First-principles data

Compound, Symmetry, experiment, Method, Result
TaC, F-43m, "TaC (NaCl type, Fm-3m): density 14.5 g/cm³ (X-ray density)", r2SCAN, ρ 11.46 g/cc; ⟨dNN⟩ 2.086 Å; lattice constant a 4.818 Å; mean distance d_avg of the 4 nearest atoms from the Ta site 2.086 Å
monoclinic Sn2GePb, Pm, -, PBE, ρ 6.180 g/cc; ⟨dNN⟩ 2.741 Å; lattice constant a 7.965 Å; cell parameter along the b axis 4.594 Å; cell parameter along the c axis 15.19 Å; conventional unit cell angle β 90.03 deg
orthorhombic W2In2PC, Amm2, -, PBEsol, ρ 10.66 g/cc; ⟨dNN⟩ 2.421 Å; lattice constant a 3.021 Å; cell parameter along the b axis 2.997 Å; cell parameter along the c axis 22.04 Å; mean distance d_avg of the 2 nearest atoms from the P site 2.369 Å
cubic Ag2AuSn, F-43m, -, r2SCAN, ρ 11.55 g/cc; ⟨dNN⟩ 2.917 Å; lattice constant a 6.736 Å; mean distance d_avg of the 8 nearest atoms from the Ag site 2.917 Å